Computed values

With mBEEF, we obtain for the (10-10) surface of CePd2In (P63/mmc) (4.0 Å film) (remark: doubtful: it includes the strain energy of another functional's geometry) a γ_surf of 1.21 J m⁻².